Computed values

Task: estimate the DFT-PBEsol result for Li2K2SeTe in P4mm.
Answer: m_e* 0.26 m₀

Q: What does MN15-L give for TlHCl in I4/mmm (remark: doubtful)?
A: The m_e* is 1.43 m₀.